Calculated properties

When a two-dimensional structure of S<sub>5</sub>SnTeW<sub>2</sub> in #8 (2 layers) is calculated with r²SCAN+rVV10, the calculated band-gap energy is 0.44 eV.
When the neutral rhodium vacancy (V<sub>Rh</sub>) (site 2 of 3) in PdRh<sub>5</sub>Y<sub>6</sub> in #65 (36-atom cell) is calculated with DFT (PBEsol), the DOS near E<sub>F</sub> (about ±0.4 eV) is 0.512 states/eV per atom.
When a two-dimensional structure of Ga<sub>2</sub>Te<sub>5</sub> in #12 (2 layers) is calculated with PET-OMAD-S+D3(BJ) (machine-learned potential), the cleavage energy is 0.65 J/m2.
We ran r²SCAN+rVV10 on CoPS<sub>3</sub> in #12 and found that its average volume per atom is 17.4 Å^3/atom.